DFT results

Compound & Case & Method & Remark & Atoms-in-molecules (AIM) charge on Co in the ground state [e] & Co Bader charge (core-hole state, incl. hole charge) [e] & Local spin moment m$_{s}$(Co) in the ground state [Bohr magnetons] & Spin magnetic moment localised on the cobalt site with the core-level vacancy present [Bohr magnetons] \\
\hline
clean Co(0001) & surface Co atom (bonded to 9 Co, and to Cl of the adsorbate; level with the adsorbate-free surface's top heavy atom; one of 6 alike) beside reacted GaCl3 (split into ClGa (on Co) and 2 × Cl (on Co)), adsorbed at an areal density of 1.19/nm² & r²SCAN on r²SCAN+rVV10 geometries & other products may be lower & 0.16 & 0.03 & 1.88 & 0.53 \\